PBE0-D3(BJ)//ωB97X-D3(BJ) run on intermediate of the gas-phase ligand exchange Si(OCH3)4 + SiH3N(CH3)2 → Si(N(CH3)2)(OCH3)3 + SiH3OCH3, S = 0, new bonds formed and old bonds not yet broken (remark: not checked against measurements) finished: relative enthalpy ΔH at 298 K (isolated reactants taken as zero) = 29.0 kJ mol⁻¹
PBE0-D3(BJ)//ωB97X-D3(BJ) run on intermediate of the gas-phase ligand exchange Ir(acac)(cod) + AlCl3 → Ir(cod)Cl + Al(acac)Cl2, singlet, with both the old and the new bonds; acac: acetylacetonate, cod: 1,5-cyclooctadiene (remark: not checked against measurements) finished: relative enthalpy ΔH at 298 K (isolated reactants taken as zero) = -141.9 kJ mol⁻¹
r2SCAN-D4//ωB97X-D3(BJ) run on product complex of the gas-phase abstraction Ti(N(CH3)2)3Cp + OH → Ti(CH3NCH2)(N(CH3)2)2Cp + H2O, doublet spin state (remark: not checked against measurements) finished: relative enthalpy ΔH at 298 K (isolated reactants taken as zero) = -166.0 kJ mol⁻¹
r2SCAN-D4//ωB97X-D3(BJ) run on product complex of the gas-phase ligand exchange Al(CH3CH(CH3)O)(CH3)2 + SiCl(CH3)3 → Al(CH3)2Cl + Si(CH3)3(OCH(CH3)2), spin-zero state (remark: not checked against measurements) finished: relative enthalpy ΔH at 298 K (isolated reactants taken as zero) = -112.2 kJ mol⁻¹
PBE0-D3(BJ)//ωB97X-D3(BJ) run on pre-reaction complex of the gas-phase ligand exchange InH(CH3)2 + AlH3 → InH2(CH3) + AlH2(CH3), spin-zero state (remark: not checked against measurements) finished: relative enthalpy ΔH at 298 K (isolated reactants taken as zero) = -129.0 kJ mol⁻¹
r2SCAN-D4//ωB97X-D3(BJ) run on reactant complex of the gas-phase protolysis Ni(tmeda)Cl2 + H2O2 → Ni(tmeda)(OOH)Cl + HCl, triplet; tmeda: tetramethylethylenediamine (remark: not checked against measurements) finished: relative enthalpy ΔH at 298 K (isolated reactants taken as zero) = -74.0 kJ mol⁻¹
PW6B95-D3(BJ)//ωB97X-D3(BJ) run on post-reaction adduct of Co(acetylacetonate)2 + SiCl4 → Co(acetylacetonate)Cl + SiCl3OC(CH3)(CHC(CH3)(O)) in the gas phase, quartet; acac: acetylacetonate (remark: not checked against measurements) finished: relative enthalpy ΔH at 298 K (isolated reactants taken as zero) = -35.5 kJ mol⁻¹
ωB97M-V//ωB97X-D3(BJ) run on reactant complex of the gas-phase protolysis Pt(CH3O)(CH3)2Cp + CH3OH → Pt(CH3O)2(CH3)Cp + CH4, spin-zero state (remark: not checked against measurements) finished: relative enthalpy ΔH at 298 K (isolated reactants taken as zero) = -45.0 kJ mol⁻¹
r2SCAN-D4//ωB97X-D3(BJ) run on intermediate in the gas-phase ligand-exchange reaction RuOF4 + AlI3 → RuOF3I + AlFI2, S = 0, new bonds formed and old bonds not yet broken (remark: not checked against measurements) finished: relative enthalpy ΔH at 298 K (isolated reactants taken as zero) = -142.3 kJ mol⁻¹
r2SCAN-D4//ωB97X-D3(BJ) run on the reactant complex of the gas-phase abstraction Cu(P(CH3)3)Cp + OH → Cu(P(CH2)(CH3)2)Cp + H2O, doublet (remark: not checked against measurements) finished: relative enthalpy ΔH at 298 K (isolated reactants taken as zero) = -182.6 kJ mol⁻¹
ωB97M-V//ωB97X-D3(BJ) run on pre-reaction complex of the gas-phase ligand exchange TaHF4 + AlH3 → TaH2F3 + AlH2F, spin-zero state (remark: not checked against measurements) finished: relative enthalpy ΔH at 298 K (isolated reactants taken as zero) = -103.6 kJ mol⁻¹
PW6B95-D3(BJ)//ωB97X-D3(BJ) run on reactant complex of the gas-phase ligand exchange ScCp2Cl + Al(CH3)3 → Sc(CH3)CpCl + Al(CH3)2Cp, spin-zero state (remark: not checked against measurements) finished: relative enthalpy ΔH at 298 K (isolated reactants taken as zero) = -120.7 kJ mol⁻¹